DFT results

r2SCANh run on Ag7TaS6 (Pc) finished: ΔEf = -0.4 eV atom⁻¹
r2SCAN+rVV10 run on Y7Cu3Te12 (P1) finished: ΔEf = -1.3 eV atom⁻¹
r2SCAN run on In4SnSe4 (Pa-3) finished: ΔEf = -0.6 eV atom⁻¹
r2SCAN run on BaCu2Ga3 (Cmcm) finished: ΔEf = -0.4 eV atom⁻¹
PBEsol run on Y2Zr2N3 (C2/m) finished: ΔEf = -1.6 eV atom⁻¹
r2SCAN run on Y36WMo5O72 (P-1) finished: ΔEf = -3.6 eV atom⁻¹
r2SCANh run on cubic TiS2 (Fd-3m) finished: ΔEf = -1.5 eV atom⁻¹ [lab value: TiS2 (P-3m1): formation enthalpy -407.1 kJ/mol (298 K)]
r2SCAN+U run on NaMgVO4 (Pnma) finished: ΔEf = -2.6 eV atom⁻¹
r2SCAN run on Ca7ZnTa32O88 (P312), NSP calculation finished: ΔEf = -3.2 eV atom⁻¹
HSE06 run on Sr2PtTiO6 (I4/m) finished: ΔEf = -2.4 eV atom⁻¹
r2SCAN+U run on KGdMo2O8 (P-1) finished: ΔEf = -2.5 eV atom⁻¹
r2SCAN run on Li7Pb2 (P-3m1) finished: ΔEf = -0.4 eV atom⁻¹